Task: estimate the r²SCAN result for bulk InP (F-43m) in which O substitutes for 6.25% of the P (N_O = 1.2×10²¹ cm⁻³) (r2SCAN+rVV10 cell dimensions of the dopant-free crystal, periodic dopants in the neutral charge state, local point group -43m) (remark: not checked against measurements).
Answer: mean bond distance between the oxygen atom and its first neighbours 2.306 angstrom, displacement of the O atom from its ideal lattice site 0.00 angstrom and average distance from the original host atom to its nearest neighbors before substitution 2.549 angstrom